Formula & Space group & System & Theory & Remark & Result \\
\hline
BaYIn$_{2}$ & No. 123 & - & vdW-DF-cx & doubtful: it includes the strain energy of another functional's geometry & formation enthalpy -0.54 eV/atom \\
AgZn$_{2}$AlO$_{4}$ & No. 121 & - & r2SCAN+D4 & - & formation enthalpy -1.85 eV/atom \\
Li$_{2}$O & No. 62 & +0.5% uniaxial strain along [010] & r2SCAN+D4 & - & energy relative to the unstrained structure 0.097 meV/atom; longitudinal stress in uniaxial tension (+) or compression (−) 0.821 GPa \\
Ti$_{4}$Se$_{5}$ & No. 87 & - & GFN1-xTB (tight binding) & - & V/N 19.8 Å³ per atom \\
HfOTe & No. 129 & - & GGA-PBEsol & - & lowest zone-center optical phonon frequency (negative if imaginary) 71.62 1/cm; average lattice thermal conductivity at 300 K 8.676 W/mK; phonon thermal conductivity perpendicular to the c-axis at 300 K 12.49 W/mK; c-axis component of the lattice thermal conductivity tensor at 300 K 1.052 W/mK; average lattice thermal conductivity of the isotopically pure crystal at 300 K 8.817 W/mK \\
ZrPt2S2Se4 & P3m1 & +3% shear strain between [11-20] and [1-100] & r2SCAN+D3(BJ) & - & DOS within ~0.2 eV of E$_{F}$ 0.103 states/eV per atom; energy relative to the unstrained structure 3.486 meV/atom; shear component of the stress tensor 1.730 GPa \\
Ga$_{3}$AlPN$_{3}$ & No. 6 & -1.6% uniaxial strain along [100] & HISS & - & calculated lowest direct bandgap 1.465 eV; energy relative to the unstrained structure 3.362 meV/atom; longitudinal stress in uniaxial tension (+) or compression (−) -5.204 GPa \\
ordered CdS$_{0.25}$Se$_{0.5}$Te$_{0.25}$ & No. 123 & - & SevenNet-l3i5 (machine-learned potential) & - & formation enthalpy -0.42 eV/atom \\
TaMoW$_{2}$ & No. 225 & on the lattice of TaNbW2 & optB88-vdW & - & calculated VBM–CBM gap 0.00 eV \\
ordered Sn$_{0.5}$Si$_{0.5}$O$_{2}$ & No. 82 & +4.5% biaxial strain in the (001) plane, other dimensions held & rigid-ion Morse (force field) & doubtful & energy relative to the unstrained structure 52.82 meV/atom; average in-plane stress (tensile positive) 7.627 GPa \\
MgZn$_{2}$N$_{2}$ & No. 164 & +2% biaxial strain in the (0001) plane, other dimensions held & PBEsol+D3 & - & calculated lowest direct bandgap 0.425 eV \\
Sr$_{2}$Fe$_{2}$OS$_{2}$H$_{2}$ & No. 139 & - & MACE-MPA-0 (machine-learned potential) & without LO-TO splitting & highest-frequency Γ mode without LO–TO splitting 854 1/cm \\
RaNiBr$_{6}$ & No. 166 & - & SCAN & doubtful: it includes the strain energy of another functional's geometry & formation enthalpy -1.21 eV/atom \\
LiNaZnS2 & C2/c & - & HSE & - & V/N 22.0 Å³ per atom \\
FrTl$_{2}$NbS$_{4}$ & No. 121 & -0.8% uniaxial strain along [110] & HSE & - & calculated VBM–CBM gap 3.34 eV \\
LiZnCl3 & Cmc21 & - & RS-DDH & - & calculated lowest direct bandgap 7.157 eV \\